First-principles data

Q: What does HSE give for CMo2 (space group P-3m1) (-0.75% biaxial strain in the (10-10) plane)?
A: The cell volume per atom is 12.1 Å³/atom.

Q: What does r²SCAN give for rhombohedral Bi2 La1 Y1 (space group R-3m, No. 166) (+1% biaxial strain in the (10-10) plane)?
A: The density of states within about 0.2 eV of the Fermi energy is 0.104 states/eV per atom, the total energy per atom referenced to zero strain is 1.983 meV atom⁻¹ and the mean in-plane normal stress in the tension-positive convention is 0.925 GPa.

Task: estimate the BEEF-vdW result for orthorhombic Cu2 Pb1 Se1 Te2 (space group Cmc2_1, No. 36) (remark: doubtful: it includes the strain energy of another functional's geometry).
Answer: formation energy -0.11 eV atom⁻¹

Task: estimate the MS0 result for CoTiNi2N (space group P4/mmm) (on the lattice of CoPtNi2N).
Answer: magnetic moment 0.25 μ_B/atom